Simulation summary

According to r2SCAN+rVV10, fluorine adatom on hydrogen-terminated germanium (100)-(2×1) with one hydrogen atom on each dimer atom (coverage of 0.78 nm⁻²) (remark: not checked against measurements; a bond of the surface opens) has an electronic adsorption energy ΔE_ads, exothermic negative of -3.18 eV and a binding energy relative to ½ F2 (negative = more stable than ½ F2) of -2.32 eV.